Simulation summary

DFT-r2SCAN gives Sc2S3 [Fddd] a magnetic moment per atom of 0.0 μB/atom.
PBEsol, with the gap widened to HSE06's predicts that BaPr2PdO5 [P4/mbm] (remark: 4f levels left out) has a high-frequency dielectric constant with the band gap corrected to the HSE06 value of 4.7 and a total (electronic + ionic) dielectric constant with the gap shifted to that of HSE06 of 30.8.
DFT-r2SCAN gives CuAlGeS4 [I-4] a κph,a (300 K, r2SCAN BTE) of 8.49 W/m-K, a phonon thermal conductivity along b at 300 K from r²SCAN Boltzmann transport calculations of 8.49 W/m-K, a c-axis phonon thermal conductivity κph at T = 300 K (Boltzmann transport equation, r²SCAN meta-GGA) of 11.18 W/m-K, a κ-weighted median phonon MFP (r2SCAN, BTE, 300 K) of 141.1 nm, a r2SCAN-BTE orientationally averaged lattice thermal conductivity at 300 K in the isotopically pure limit of 9.49 W/m-K and a four-phonon (4ph) share of scattering among the phonons responsible for heat transport at 300 K from the Peierls–Boltzmann equation in r2SCAN of 11.2 %.
HSE06+D3 predicts that K3P [P63/mmc] has a formation energy from the elements of -0.3 eV per atom.
phonons alone in PBEsol, at 300 K predicts that KYCu2P2 [P-3m1] has an electron mean free path at 300 K of 10.7 nm.
r2SCAN with the coupling to phonons gives SrPdIn2 [Cmcm] an electronic heat capacity coefficient calculated with r2SCAN, after any correction for spin-orbit interaction of 5.39 mJ/(mol K²).
r2SCAN+U predicts that ZnCrP2O7 [P21/c] has a formation energy from the elements of -2.3 eV per atom.
DFT-r2SCAN gives Fe3Pt13 [Amm2] a bulk modulus K of 245 GPa.